NO2 (space group P-1), (1-11) surface / r²SCAN+rVV10 / surface energy per unit area: 0.16 J m⁻²
rhombohedral CrPt2Te2 (space group No. 160) / DFT-r2SCAN / volume per atom: 24.1 Å3/atom